Computed values

GeSnS3Se in Pm / MS0 (remark: doubtful) / electron band mass 0.54 m_0
KCP in Cc / PBEsol / electron band mass 1.45 m_0